{"formula": "nitrogen substituting for oxygen together with added hydrogen near the amorphous Al2O3/amorphous InGaZnO4 interface", "case": "a-InGaZnO4 side of interface 1, d = 0.2 Å", "xc": "HSE06", "remark": "one site in one model; includes a wider rearrangement of the stack; its depth differs with its charge; the passivant doesn't stay bonded at the defect; an unsure charge correction; not checked against measurements", "binding energy (positive if bound) relative to interstitial H 4.7 Å into the amorphous InGaZnO4 (Fermi level at the VBM of amorphous InGaZnO4) [eV]": -0.58, "binding energy (positive if bound) relative to interstitial H 4.7 Å into the amorphous InGaZnO4 (Fermi level at mid-gap of amorphous InGaZnO4) [eV]": -0.58}